Computed values

We ran r2SCAN meta-GGA on In$_{3}$GaP$_{2}$Sb$_{2}$ (R3m) (+1.2% biaxial strain in the (0001) plane) and found that its unit cell dimension a is 4.378 angstrom, its c-axis length is 42.28 angstrom, its mass density is 5.108 g/cc, its ⟨d$_{NN}$⟩ is 2.588 angstrom, its min. In–1NN distance is 2.568 angstrom and its longest In bond length in the first coordination shell is 2.828 angstrom.

When SbS$_{2}$ (C2/m) (-0.5% biaxial strain in the (001) plane) is calculated with r2SCAN+D3(BJ), the unit cell dimension a is 13.61 angstrom, the b lattice parameter is 3.903 angstrom, the c-axis length is 5.510 angstrom, the mass density is 4.468 g/cc, the ⟨d$_{NN}$⟩ is 2.321 angstrom and the min. S–1NN distance is 2.060 angstrom.